When Cd substituting for Mg (next to 12 Mg) in Mg7Au (space group Fm-3m) (1 in 56) is calculated with r2SCAN meta-GGA, the length of lattice vector a is 8.703 Å, the mean dopant-site bond length (CN = 12) is 3.053 Å and the atomic volume change ΔΩ/Ω0 is -0.443 %.

We ran r2SCAN meta-GGA on the point defect B_N (next to 2 Hf, 2 Ti and 2 V) in monoclinic Hf2Ti3VN6 (space group Pm) (1 out of 12) and found that its length of lattice vector a is 4.348 Å, its unit cell dimension b is 4.383 Å, its c lattice constant is 6.884 Å, its mean dopant-site bond length (CN = 6) is 2.162 Å and its atomic volume change ΔΩ/Ω0 is 0.721 %.

When the point defect Zn_Sn (next to 4 Ag, 2 Cu and 8 Ni) in tetragonal Ni8AgCu3Sn4 (space group P4/mmm) (1 out of 8) is calculated with DFT (PBEsol), the N(E) within ~0.4 eV of EF is 0.501 states/eV per atom.

We ran DFT (PBEsol) on tetragonal YPt3As(100) (space group I4mm) (thickness t = 4.0 Å) and found that its work function is 3.97 eV.

When rhombohedral Ag3Cu2(10-11) (space group R-3m) (thickness t = 12.0 Å) is calculated with vdW-DF3-opt1, the work function is 4.55 eV.

We ran PET-MAD-S 1.6 (machine-learned potential) on orthorhombic TiNb3Mo5 (space group Imm2) and found that its shear sound speed (polycrystalline) is 2.549 km/s and its ΘD (elastic) is 333.8 K.

When monoclinic PbMnBr4 (space group P2/m) is calculated with SevenNet-0+D3(BJ) (machine-learned potential), the lowest ω_opt(Γ) (< 0 if imaginary) is 40.74 cm^-1.

We ran r2SCAN meta-GGA on a neutral O interstitial in Rb4AuBr3 (space group Cmmm) (32-atom cell, from the pure elements) and found that its E_form is -1.02 eV.

We ran rev-vdW-DF2 on trigonal SrAlInGe2O8 (space group P3) (remark: doubtful: it includes the strain energy of another functional's geometry) and found that its E_f is -2.21 eV atom⁻¹.

When orthorhombic W5Ag3(100) (space group Immm) (thickness t = 5.0 Å) is calculated with DFT (PBEsol) (remark: doubtful: the cell's symmetry or starting geometry may have kept it from a lower structure), the work function is 4.20 eV.

We ran HSE06 hybrid DFT on orthorhombic Sc3Se(001) (space group Cmcm) (thickness t = 12.7 Å) (remark: doubtful: it includes the strain energy of another functional's geometry) and found that its E_surf is 1.48 J/m^2.

When the neutral point defect Mo_W (next to 4 Mo and 4 W) in cubic W3Mo (space group Fm-3m) (supercell of 32 atoms, under molybdenum-rich conditions) is calculated with r²SCAN+SOC (remark: doubtful: it includes the strain energy of another functional's geometry), the E_form is 0.04 eV.

We ran DFT (PBEsol) on a film with its surfaces parallel to the (010) planes of MgCdZn3Te5 (film thickness ~9 Å, plane indexed on the ordered lattice, Se replacing the outermost Te atoms) and found that its calculated lowest direct bandgap is 1.591 eV.

When As substituting for Se in Sc2SSe2 (space group Immm) (10% As) is calculated with TM, the total spin moment ms of the cell is 0.926 μB and the highest spin moment of any atom is 0.242 μB.

When simple cubic polonium(111) (thickness t = 11.4 Å) is calculated with DFT (PBEsol), the E_surf is 0.38 J/m^2.

When Ni substituting for Co in Ir3Co (space group P-6m2) (1 in 9) is calculated with vdW-DF2 (remark: doubtful: it includes the strain energy of another functional's geometry), the energy of substitution is 0.15 eV.